DFT results

Compound; System; Method; Remark; Result
clean Ru(0001) surface; phenol adsorbed, 10 Pa gas pressure, 1.01 nm² cell; transition-state theory on r2SCAN+rVV10; -; log10 of the fractional coverage of physisorbed or chemisorbed intact molecules in equilibrium with the gas at 250 °C, not counting reactions 0.0
clean Mo(110) surface; "tetrakis(dimethylamido)molybdenum adsorbed on a full inhibitor layer of acetylacetone (enol) (bound by Hacac → C5H7O2* + ½ H2; 3.3 per nm²), less one molecule per cell,, 10 Pa gas pressure, 1.54 nm² cell"; transition-state theory on optB88-vdW//r2SCAN+rVV10; "not checked against measurements; with estimated vibrations"; log10 of the fractional coverage of physisorbed or chemisorbed intact molecules in equilibrium with the gas at 250 °C, not counting reactions -4.7
a-SiO2 (4.1 OH/nm²); "Mo(C6H6)2 adsorbed on a full inhibitor layer of acetic acid (bound by AcOH + OH* → C2H3O2* + H2O; 3.4 per nm²), less one molecule per cell,, 10 Pa gas pressure, 1.45 nm² cell"; transition-state theory on r2SCAN+rVV10; "not checked against measurements; a structure isn't fully relaxed; one patch of a glass that a learned potential made; the slab has a lower form; with estimated vibrations"; log10 of the fractional coverage of physisorbed or chemisorbed intact molecules in equilibrium with the gas at 250 °C, not counting reactions -7.8
a-Al2O3 (7.2 OH/nm²); "tricarbonyl(cycloheptatriene)molybdenum adsorbed on a full inhibitor layer of acetylacetone (enol) (bound by Hacac + OH* → C5H7O2* + H2O; 3.6 per nm²), less one molecule per cell,, 10 Pa gas pressure, 1.11 nm² cell"; transition-state theory on r2SCAN+rVV10; "not checked against measurements; one patch of a glass that a learned potential made; the slab has a lower form; with estimated vibrations"; log10 of the fractional coverage of physisorbed or chemisorbed intact molecules in equilibrium with the gas at 250 °C, not counting reactions -7.9
amorphous Si3N4 with 4.3 NH2 and 4.3 NH per 100 Å² of surface; "methoxo(methyl)bis(methylcyclopentadienyl)hafnium adsorbed on a full inhibitor layer of acetic acid (bound by AcOH + NH2* → C2H3O2* + NH3; 4.3 per nm²), 10 Pa gas pressure, 1.16 nm² cell"; transition-state theory on r2SCAN+rVV10; "not checked against measurements; one patch of a glass that a learned potential made; the slab has a lower form; with estimated vibrations"; log10 of the fractional coverage of physisorbed or chemisorbed intact molecules in equilibrium with the gas at 250 °C, not counting reactions -7.5
bare W(110); "tetrakis(ethylmethylamido)hafnium adsorbed on a full inhibitor layer of trimethoxy(propyl)silane (bound by Si(nPr)(OMe)3 → SiC5H13O2* + CH2O* + ½ H2; 2.0 per nm²), 1.48 nm² cell, gas at 10 Pa"; transition-state theory on r2SCAN+rVV10; "not checked against measurements; with estimated vibrations"; log10 of the fractional coverage of physisorbed or chemisorbed intact molecules in equilibrium with the gas at 250 °C, not counting reactions -7.9
TiN(100) (clean surface); "WF6 adsorbed on a full inhibitor layer of butanethiol (bound by BuSH → C4H9S* + ½ H2; 5.6 per nm²), less one molecule per cell,, 10 Pa gas pressure, 1.78 nm² cell"; transition-state theory on optB88-vdW//r2SCAN+rVV10; "not checked against measurements; it binds more strongly between the inhibitors; the reference layer relaxed to a lower form; with estimated vibrations"; log10 of the fractional coverage of physisorbed or chemisorbed intact molecules in equilibrium with the gas at 400 °C, not counting reactions -7.4
bare Cu(111); "bis(ethylcyclopentadienyl)ruthenium adsorbed on a full inhibitor layer of acetic acid (bound by AcOH → C2H3O2* + ½ H2; 6.7 per nm²), less one molecule per cell,, 1.48 nm² cell, gas at 10 Pa"; transition-state theory on r2SCAN+rVV10; "not checked against measurements; with estimated vibrations"; log10 of the fractional coverage of physisorbed or chemisorbed intact molecules in equilibrium with the gas at 250 °C, not counting reactions -8.1
Cu2O(100) with a bridging OH density of 5.6 nm⁻², as a model of the native oxide on Cu; "tricarbonyl(trimethylenemethane)ruthenium adsorbed on a full inhibitor layer of aniline (bound by aniline + OH* → C6H6N* + H2O; 4.2 per nm²), 10 Pa gas pressure, 1.43 nm² cell"; transition-state theory on HSE06-D3(BJ)//r2SCAN+rVV10; "not checked against measurements; with estimated vibrations"; log10 of the fractional coverage of physisorbed or chemisorbed intact molecules in equilibrium with the gas at 250 °C, not counting reactions -9.3
amorphous HfO2 with 6.7 OH per nm²; trimethylaluminium adsorbed, 1.19 nm² cell, gas at 10 Pa; transition-state theory on optB88-vdW//r2SCAN+rVV10; "not checked against measurements; one patch of a glass that a learned potential made"; log10 of the fractional coverage of physisorbed or chemisorbed intact molecules in equilibrium with the gas at 250 °C, not counting reactions -0.7
clean Co(0001) surface; MoOF4 adsorbed, 10 Pa gas pressure, 0.84 nm² cell; transition-state theory on r2SCAN+rVV10; the adsorbed molecule has a nearly broken bond; log10 of the fractional coverage of physisorbed or chemisorbed intact molecules in equilibrium with the gas at 250 °C, not counting reactions 0.0